| Compound | System | Functional | Remark | Result |
|---|---|---|---|---|
| β-Si₃N₄(0001) with 6.0 NH₂/nm² and 6.0 NH/nm² | band of the Mo-N stretch of N bonded to Mo and Si (mixed with the twist of NH2 bonded to two Si; Si-N stretch of N bonded to Mo and Si; one mode per cell) at the reacting site before the step N-MoF5* + N2H4 → N-MoF4(NHNH2)* + HF (earlier: MoF6 binds at N-H and loses F as HF; one surface proton had also moved), 1.5 nm² cell | rev-vdW-DF2 | not checked against measurements | infrared intensity (per cell, field normal to the surface) 210 km/mol |
| a Si dangling bond (backed by two Ge and one Si) near the interface of HfO2/SiO2 on Si0.75Ge0.25(001) strained to Si | 0.6 Å into the Si0.75Ge0.25 from interface 4, the lower (001) face of Si0.75Ge0.25 against SiO2, total charge 0, reaction: Si• + NH3 → Si-NH2 + H | RPBE | one path at one site in one model; the bonds that change differ from those named; the released atom ends up bonded, not free; not checked against measurements | forward barrier 1.24 eV; reverse barrier 0.42 eV; reaction energy (final less initial state) 0.82 eV |
| amorphous In-Ga oxide (In:Ga = 1:1) | O atom (bonded to 1 In and 2 Ga; 3.70 Å from the defect) at interstitial H (charge -1; as H on metal; nearest metals Ga at 1.6 Å, In at 1.9 Å, Ga at 2.7 Å, In at 2.9 Å and Ga at 3.0 Å) | LAK on r2SCAN geometries | such values missed their lab check; a learned potential made the glass; usually not the lowest form at this charge | quadrupole coupling C_Q of ¹⁷O 3.52 MHz |
| hydroxylated hexagonal La₂O₃(0001) surface with 10.0 OH/nm² | band of the O-H stretch of hydrogen-bonded OH bonded to three La (one mode per cell), 1.2 nm² cell | r2SCAN+rVV10 | such values missed their lab check in r2SCAN+rVV10; one of several forms of this termination | harmonic wavenumber 3085 cm-1; harmonic wavenumber with D in place of H 2252 cm-1 |
| wz-CoO(0001) with 5.7 bridging OH nm⁻², as a model of the native oxide on cobalt | bis(ethylcyclopentadienyl)ruthenium adsorbed on a full inhibitor layer of acetic acid (bound by AcOH + OH* → C2H3O2* + H2O; 5.7 per nm²), less one molecule per cell,, 1.40 nm² cell | transition-state theory on optB88-vdW//r2SCAN+rVV10 | not checked against measurements; this method nearly closes the oxide's gap; with estimated vibrations | Arrhenius activation energy of molecular desorption (250 °C) 0.89 eV; log10 of the rate constant of molecular desorption in s⁻¹ (150 °C) 7.7; log10 of the rate constant of molecular desorption in s⁻¹ (250 °C) 9.7; log10 of the rate constant of molecular desorption in s⁻¹ (350 °C) 11.1 |
| bare C54-TiSi2(001) | reaction H2 → H* + H*, 1.57 nm² cell | r2SCAN+rVV10 | the slab has a lower form | H-H distance at the transition state (a bond that the reaction breaks) 1.29 Å; lower bound on the transition state's imaginary frequency 879 cm-1; zero-point correction to the transition-state energy (relative to the separated reactants) 0.02 eV |
| non-crystalline SiO₂ layer over a non-crystalline InGaZnO₄ underlayer | Si atom (bonded to 4 O at 1.59 to 1.63 Å; 2.7 Å from the defect's centre; 2.2 Å into the amorphous SiO2 from the interface) at an O vacancy (charge +2; 3.0 Å into the amorphous SiO2 from the interface) in a stack | HSE06 | one small model of the interface; includes a wider rearrangement of the stack; atoms move off their sites | intrinsic-atomic-orbital (IAO) charge of Si (ground state) 1.84 e |
| fluorine-terminated m-HfO₂(-111) with a F surface density of 18.3 nm⁻² | reaction Hf(C2H5)2* + F* + C2H6(g) → Hf(C2H5)3* + HF(g) at a top Hf atom (originally bonded to already come out onto the surface, 6.3 Å from its site, and has 6 F), in a rebuilt form of the surface, 1.31 nm² cell | rev-vdW-DF2//r2SCAN+rVV10 | not checked against measurements; the surface has many rebuilt forms, and lower ones may exist; the surface is metastable, as it has a lower form | reaction energy of the ligand's uptake 2.56 eV |
| amorphous multicomponent oxide with In, Ga and Zn cations in a mole ratio of 4:2:3 | In atom (bonded to 6 O; to 5 O without the defect; 3.78 Å from the defect) at an O vacancy (charge +2; the missing O was bonded to 2 In and 1 Zn; nearest metals Zn at 2.0 Å, In at 2.4 Å, In at 2.6 Å, In at 3.1 Å and Zn at 3.1 Å) | HSE06 on r2SCAN geometries | such values missed their lab check, which had only other elements; a learned potential made the glass | quadrupole coupling C_Q of ¹¹⁵In -195 MHz |
| NO on a TiN(111) slab whose next N layer is fully exchanged for O | coverage 1.08 per nm², intact | r2SCAN+rVV10 | an idealized termination; a bond of the surface opens | shortest bond from adsorbate N to surface Ti 1.89 Å; largest change in N-O bond length on adsorption 0.028 Å |
| gas-phase reaction Ti(NMe2)3(OMe) → Ti(NMe2)3 + OMe | - | PBE0-D3(BJ) | - | Ti-O distance to the leaving ligand in the reactant 1.806 Å; total Wiberg-Mayer bond order to the leaving ligand 0.90; relaxed force constant of the bond that breaks 313 N/m; Bader charge on the leaving ligand in the reactant -0.63 e; electronic dissociation energy to unrelaxed fragments 468 kJ/mol |
| amorphous In-Zn oxide (In:Zn = 1:3) | O atom (neighbours Zn at 1.84 Å (which has 3 O), Zn at 2.01 Å (4 O), Zn at 2.08 Å (4 O), Zn at 2.35 Å (5 O); 3.54 Å from the defect) at an O vacancy (charge +2; the missing O was bonded to 1 In and 3 Zn; nearest metals In at 2.1 Å, Zn at 2.3 Å, Zn at 2.7 Å, Zn at 3.1 Å and Zn at 3.2 Å) | r2SCAN with half a core hole | such values missed their lab check; a learned potential made the glass | shift of the onset of the O K-edge absorption (relative to the same atom without the defect) -0.50 eV; shift of the centroid of the O K-edge absorption (relative to the same atom without the defect) -0.37 eV |
| an extra Mg atom in amorphous InGaZnO4 | charge +2, mean over cells | r2SCAN | a learned potential made the glass | Bader charge of Mg (at the transition state of migration) 1.74 e; net spin moment (at the transition state of migration) 0 μB; distance from Mg to its nearest atom (at the transition state of migration) 1.87 Å; strain energy of the glass (at the transition state of migration) 3.53 eV |
| AlAs (aluminum arsenide) | Mgᵢ defect | DD-RSH-CAM | a lower state may be missing; the guest may have taken a host atom's site; this method missed its lab check | transition level above valence band (+2/0) 1.78 eV; transition level below conduction band (+2/0) 0.45 eV |
| amorphous HfO₂ layer between (001)-oriented TiN electrodes | N atom (bonded to 5 Ti at 2.05 to 2.14 Å; in the electrode's outer plane) in a stack | LAK ΔSCF on r2SCAN geometries | atoms' shifts narrowly missed their lab check; one small model of the interface; the stack has a lower, rebuilt form | core-level N 1s binding energy (from the Fermi level, calibrated to one measured line) 396.59 eV; core-level N 1s binding-energy shift (relative to the mean line inside the electrode) -0.47 eV |
| zinc-blende SiGe | V_Si defect, an ordered alloy, charge -3, spin 1/2, about C2v symmetry, nucleus: Si with 4 Ge at 2.40 to 2.43 Å, 2.43 Å from the atom with the most spin, mean of 4 alike | HSE06 | the isotropic part lacks core polarization | isotropic ²⁹Si hyperfine coupling a -3.68 MHz; axial ²⁹Si hyperfine coupling b (A∥ = a + 2b) -1.57 MHz |
| rhombohedral yttrium oxyfluoride | Tiᵢ defect | HSE06 | a lower state may be missing; a further charge may be stable; this method missed its lab check | highest stable charge 4 e; lowest stable charge 0.00 e |
| gaseous TaO2Br | name: bromodioxotantalum | binary-encounter-Bethe (BEB) theory on Hartree-Fock orbitals with an ωB97M-V threshold | not checked against measurements; Hartree-Fock's electronic state may differ from DFT's | total electron-impact ionization cross section at 100 eV 10.1 Å²; total electron-impact ionization cross section at 200 eV 8.28 Å²; total electron-impact ionization cross section at 500 eV 5.00 Å²; total electron-impact ionization cross section at 1000 eV 3.06 Å² |
| gas-phase dissociative ionization e⁻ + Ru(acac)2(CO) → Ru(acac)2⁺ + CO + 2 e⁻ | acac: acetylacetonato | B2GP-PLYP-D3(BJ)//ωB97X-D3(BJ) | not checked against measurements | thermochemical threshold energy at 0 K 8.41 eV |
| reaction Mo(C₂H₅)Cl₃* + H* → MoCl₃* + C₂H₆* on the Mo(110) surface | - | r2SCAN+rVV10//rev-vdW-DF2 | the same calculation in rev-vdW-DF2 missed its lab check; a bond is so stretched that an adsorbate may be little more than its pieces; further bonds break past the saddle; the top lies below the separated reactants or products | activation barrier from the separately adsorbed reactants 0.97 eV |
| gaseous Hf(NMe2)3(OCH2CF3) | - | PBE0-D3(BJ) | - | dipole moment 1.82 D; HOMO energy -6.10 eV; calculated HOMO-LUMO gap 5.77 eV; zero-point energy 764.0 kJ/mol; standard entropy at 298 K 669 J/(mol K); harmonic wavenumber of the strongest infrared band 2970 cm-1 |
| CH₃Cl(ads) → CH₃(ads) + Cl(ads) on Si-terminated tetragonal WSi₂(112) | - | optB88-vdW//rev-vdW-DF2 | not checked against measurements | reaction energy (each species adsorbed separately) -2.49 eV |
| a free-standing (111) film of 8 cation layers cut from polar orthorhombic (Pca21) ZrO2 | polar axis c, with 4 H2O taken up on each face per 46 Å² cell | r2SCAN+rVV10 | not checked against measurements | mean bond length of OH bound to 2 cations (at the polarization's negative face) 2.15 Å; mean Bader charge of OH bound to 2 cations (at the polarization's negative face) -0.69 e; mean Bader charge of H2O bound to no cations (at the polarization's negative face) 0.01 e; mean bond length of H2O bound to 1 cation (at the polarization's negative face) 2.30 Å; mean Bader charge of H2O bound to 1 cation (at the polarization's negative face) 0.00 e |
| gaseous Mo(C2H4)(CO)2⁺ | doublet, cation of: dicarbonyl(ethylene)molybdenum | ωB97M-V//ωB97X-D3(BJ) | a ground state's spin is unsure | electronic energy of the quartet relative to the doublet 0.02 eV |